Calculated properties

Q: What does HSE06 give for Sr₄NbSb₃O₁₄ [Cm, No. 8] (+2% (001) biaxial strain, out-of-plane dimension fixed)?
A: The theoretical band gap is 2.0 eV.